Simulation summary

According to r2SCAN+rVV10, BaSrAs<sub>4</sub> (Pm, no. 6) has a 46 component of the elastic stiffness tensor in Voigt notation of 7.7 GPa. At the r2SCAN+rVV10 level, Pr<sub>5</sub>Bi<sub>3</sub> (P6<sub>3</sub>/mcm, no. 193) shows a 11 component of the elastic stiffness tensor in Voigt notation of 108 GPa, a 12 component of the elastic stiffness tensor in Voigt notation of 49.2 GPa, a 13 component of the elastic stiffness tensor in Voigt notation of 30.8 GPa, a 33 component of the elastic stiffness tensor in Voigt notation of 101 GPa and a 44 component of the elastic stiffness tensor in Voigt notation of 30.3 GPa.